Compound, Symmetry, Case, Theory, Remark, Result
VCa2O4Cl, #57, "Pm_{Ca}, 4c position, (x, y, z) = (0.12, 0.25, 0), growth chemical potentials minimizing the defect's E_form", r2SCAN with HSE06 band edges, further charges may be stable, defect formation energy at mid-gap -0.82 eV
monoclinic zirconium(IV) oxide, -, nearest-neighbor Nb_{Zr}–F_{i} pair, r2SCAN, Nb_Zr–F_i can rearrange into a lower defect; F_i can rearrange into a lower defect, association energy for Nb_{Zr}^• + F_{i}′ ⇌ (Nb_{Zr}–F_{i})^× (isolated defects minus complex) 0.25 eV; association energy for Nb_{Zr}^× + F_{i}′ ⇌ (Nb_{Zr}–F_{i})′ (isolated defects minus complex) 0.11 eV; association energy for Nb_{Zr}′ + F_{i}′ ⇌ (Nb_{Zr}–F_{i})′′ (isolated defects minus complex) 0.02 eV